Calculated properties

Calculations on cubic ordered PuSe<sub>0.75</sub>S<sub>0.25</sub> (space group Pm-3m) with r²SCAN yield an energy of mixing from PuSe and PuS in the Fm-3m structure of 3.430 meV/atom, a Poisson's ratio (Hill average) of 0.232, a longitudinal speed of sound in a polycrystal of 3.405 km/s, a transverse speed of sound in a polycrystal of 2.011 km/s and an elastic Debye temperature of 225.7 K.